DFT (PBEsol) predicts that the (100) surface of CuSnO2 (I4mm) (7.7 Å film) has a workfunction of 4.9 eV. DFT (PBE) predicts that orthorhombic MoTaW (010) (#42) (11.5 Å thick layer) has a workfunction of 4.6 eV. DFT (PBE) gives trigonal Co2Pd (11-20) (#164) (3.9 Å thick layer) a workfunction of 4.5 eV. DFT (PBE) gives rhombohedral CoRh (11-20) (#166) (5.3 Å thick layer) a workfunction of 4.5 eV. DFT (r2SCAN) predicts that C49 HfSi2 (001) (5.5 Å thick layer) has a workfunction of 4.4 eV. In the lab, HfSi2 (Cmcm) shows a work function of 4.51 eV (298 K). DFT (PBE) gives the (010) surface of HfIn (Pnma) (8.2 Å film) a workfunction of 4.2 eV. DFT (PBE) predicts that the (11-20) surface of RuNi (R-3m) (9.2 Å film) has a workfunction of 4.5 eV. DFT (PBEsol) predicts that a (11-20) film of ZrWC2 (about 9 Å thick (on the ordered crystal's own axes), with Mo for the outermost W) has a workfunction of 3.7 eV.